Simulation summary

## ScBi₂SbTe₆, substitutional cadmium impurity at the bismuth site (site 2 of 2) in a sheet, 1-in-4 replacement
PBEsol results
a: 4.114 Å
length of lattice vector b: 7.429 Å
vertical distance between the top and bottom atoms: 7.483 Å
average distance from the dopant site to its 6 nearest neighbors: 3.066 Å
relative variation of the area per atom: -2.854 %

## ordered Ge₀.₁₈₇₅Si₀.₈₁₂₅ in Cm, substitutional indium impurity at the silicon site (site 6 of 13), 1-in-26 replacement
PBE results
a: 25.79 Å
length of lattice vector b: 3.913 Å
cell length c: 6.808 Å
average distance from the dopant site to its 4 nearest neighbors: 2.554 Å
volumetric strain based on volume per atom: 1.888 %

## ordered Ge₀.₇₅Si₀.₂₅ in P3m1, substitutional carbon impurity at the silicon site (site 1 of 2), 1-in-8 replacement
PBE results
a: 3.975 Å
cell length c: 13.01 Å
average distance from the dopant site to its 4 nearest neighbors: 2.156 Å
volumetric strain based on volume per atom: -2.952 %

## B1 SrO
PBEsol results
a: 5.133 Å
ρ: 5.089 g cm⁻³
mean NN distance: 2.566 Å
shortest interatomic distance: 2.566 Å
experimental value: a = 5.16 Å (rocksalt, 298 K), density = 5.1 g/cm³ (cubic, 298 K)

## DyAlO₃ in R-3c
PBEsol results
a: 5.259 Å
cell length c: 12.62 Å
ρ: 7.827 g cm⁻³
mean NN distance: 1.958 Å
average nearest-neighbor distance around Dy (CN = 3): 2.250 Å
experimental value: DyAlO3 (perovskite, Pnma): density = 7.702 g/cm³ (from unit-cell volume)

## cubic K₂SiF₆ in Fm-3m, substitutional cesium impurity at the potassium site, 1-in-8 replacement
r2SCAN results
a: 8.154 Å
average distance from the dopant site to its 12 nearest neighbors: 3.015 Å

## ordered Cd₀.₂₅Zn₀.₇₅O in Pm, substitutional aluminum impurity at the zinc site (site 2 of 3), 1 in every 12, with -1.5% equibiaxial strain parallel to (001) in the ordered crystal's frame
PBE results
a: 5.370 Å
length of lattice vector b: 3.305 Å
cell length c: 5.943 Å
average distance from the dopant site to its 4 nearest neighbors: 1.803 Å
volumetric strain based on volume per atom: -0.173 %

## MgCdF4 in Cmmm, O substituting for F (4-fold site), under +1.5% of biaxial strain in the (010) plane ({110} on the underlying tetragonal axes), 6.25% O
PBEsol results
a: 6.948 Å
length of lattice vector b: 7.060 Å
cell length c: 3.290 Å
average distance from the dopant site to its 4 nearest neighbors: 2.247 Å
volumetric strain based on volume per atom: 0.171 %

## H4MnO2Cl2 in C2/m, Se substituting for Cl, 1 in 8
r2SCAN results
remark: not the ground state
a: 7.353 Å
length of lattice vector b: 8.686 Å
cell length c: 3.681 Å
average distance from the dopant site to its 2 nearest neighbors: 2.239 Å
volumetric strain based on volume per atom: -0.012 %

## CdInAlO4 in R3m, Ag substituting for Cd, 1 in 4
PBE results
a: 3.339 Å
cell length c: 27.54 Å
average distance from the dopant site to its 4 nearest neighbors: 2.203 Å
volumetric strain based on volume per atom: -0.389 %

## ordered Hf₀.₅Zr₀.₅N in P-6m2, substitutional selenium impurity at the nitrogen site, with 5.56% selenium
PBEsol results
a: 3.175 Å
cell length c: 5.494 Å
average distance from the dopant site to its 6 nearest neighbors: 2.464 Å
volumetric strain based on volume per atom: 3.664 %

## ordered AlAs₀.₇₅P₀.₂₅ in P-43m
r2SCAN results
a: 5.625 Å